Calculated properties

hydroxylated wurtzite ZnO(0001), with 5.6 bridging OH per nm², surface Zn atom (bonded to 4 O, and to O of the adsorbate; 1.2 Å below the adsorbate-free surface's top heavy atom) beside reacted H2O2 (split into HO2 (on Zn) and H (on O)), coverage 0.92 per nm² by r2SCAN+rVV10 (remark: the slab has an unscreened polarization field; other products may be lower) -> shortest bond length Zn-O 2.01 Å, longest bond length Zn-O 2.25 Å, bond length Zn-O (to the adsorbate) 2.09 Å
hydroxylated SnO₂(110) surface of rutile carrying 4.7 terminal plus 4.7 bridging OH per nm², Zn atom (bonded to 5 O and Sn of the surface) of the adsorbed product of the step O-H* + O-ZnEt* → (O)2Zn* + C2H6 (earlier: ZnEt2 binds at O-H and loses Et as C2H6), coverage 0.78 × 10¹⁴ cm⁻² by r2SCAN+rVV10 (remark: the product may have lower forms) -> shortest bond length Zn-O (to the surface) 2.02 Å, longest bond length Zn-O (to the surface) 2.17 Å, bond length Zn-Sn (to the surface) 2.73 Å, height above the adsorbate-free surface's top heavy atom 0.0 Å